compound  space group  method  remark  ionic contribution to the clamped EO tensor element r$_{63}$ [pm/V]  ionic contribution to the clamped EO tensor element r$_{41}$ [pm/V]
ZnGeN$_{2}$  I$\bar{4}$2d, no. 122  r2SCAN meta-GGA  signs depend on the cell's orientation  0.34  0.34